{"formula": "CuBSSe", "sg": "I212121", "case": "As substituting for S, 1 in 8", "xc": "HISS", "calculated width of the largest electronic gap close to EF [eV]": 1.517, "calculated energy gap between occupied and unoccupied states [eV]": 1.181, "total spin moment ms of the cell [μB]": 1, "highest spin magnetic moment among all atomic sites [μB]": 0.212}